First-principles data

Pd on Si's site in diamond cubic Si [Fd-3m] (charge +1, spin 1/2, about C3v symmetry, nucleus: Si with 4 Si at 2.34 to 2.35 Å, 2.34 Å from the atom with the most spin, mean of 3 alike) was studied in PBEsol on HSE06 geometries, where its spin density integrated over the atom's Voronoi cell equals 0.021 electrons.